Computed values

Formula; Symmetry; Case; Method; Remark; Total spin moment ms of the cell [μB]; Maximum spin magnetic moment on a single atom [μB]
Mg2ScNbO6; R3; Hf substituting for Nb, 1 in 4; DFT (PBEsol); -; 1; 0.145
SrCaU2O8; P2/m; neutral point defect v(O) (site 3 of 4), supercell size: 24 atoms; PBEsol+U; -; 2; 0.823
Sr2NH (strontium nitride hydride); R-3m; neutral point defect Cu(i), supercell size: 28 atoms; DFT (PBEsol); -; 1; 0.124
stannite-type CZGeS; -; point defect Se(Cu), 1/8 substitution; N12; doubtful; 0.333; 0.083
ordered In0.2Ga0.8N; Cm; point defect Mn(Ga) (site 3 of 4), 1/12 substitution; optB88-vdW; -; 4; 3.548
Zn3N2 (trizinc dinitride); Ia-3; point defect Co(Zn), 1/24 substitution; r2SCAN+rVV10; -; 3.074; 2.341
spinel nickel orthogermanate; -; point defect Au(Ge), 1/4 substitution; r2SCAN meta-GGA; doubtful; 13; 1.569
LiNi2IO6; R3; neutral point defect v(Li), supercell size: 40 atoms; DFT (PBEsol); -; 1; 1.318